Calculated properties

[vdW-DF-cx] AgAu2Br3 (Cmme, #67): ρ = 7.75 g/cm3, decomposition energy ΔE_d (compound minus competing phases) = 35 meV per atom
[r2SCAN+D3] potassium amide (P21/m, #11): ΔE_f = -0.5 eV per atom; vs observed: formation enthalpy = -28.3 kcal/mol (298 K)